Simulation summary

scalar-relativistic PBE0 predicts that a single gas-phase pair of neutral Si and Fe atoms (vs. Ecm, classical scattering on the repulsive part of V(r), lowest state found) (remark: not checked against measurements) has a momentum-transfer cross section at 100 eV of 2.88 Å², a momentum-transfer cross section at 300 eV of 1.74 Å², a momentum-transfer cross section at 1000 eV of 0.840 Å² and a momentum-transfer cross section at 3000 eV of 0.383 Å².